hexagonal Hf₂AuN (P6₃/mmc), In dopant on an Au site, 1/8 substitution
functional: DFT (PBEsol)
density of electronic states g(E) within roughly 0.4 eV on either side of the Fermi level: 0.424 states/eV per atom

monoclinic W₃ReSe₇Te (Pm)
functional: v2-sregTM
density of electronic states g(E) within roughly 0.4 eV on either side of the Fermi level: 0.219 states/eV per atom